Computed values

Boltzmann equation in PET-OMat, on a structure that the potential relaxed and DFT didn't gives 3R-CuInO$_2$ (temperature: 300, grain: 50) a share of the lattice thermal conductivity that is tunnelling between modes at 300 K by the Boltzmann equation in a learned potential of 0.62 %, a share of the heat-carrying phonons' scattering that is by four-phonon collisions at 300 K by the Boltzmann equation in a learned potential of 9.5 %, a free path beyond which half of the heat is carried at 300 K by the Boltzmann equation in a learned potential of 71.6 nm, a lattice thermal conductivity along a at 300 K by the Boltzmann equation in a learned potential of 13.65 W/(m K), a lattice thermal conductivity along b at 300 K by the Boltzmann equation in a learned potential of 13.65 W/(m K) and a lattice thermal conductivity along c at 300 K by the Boltzmann equation in a learned potential of 26.59 W/(m K).
r²SCAN predicts that CuAu-I-type MnIr has a theoretical band gap of 0.00 eV.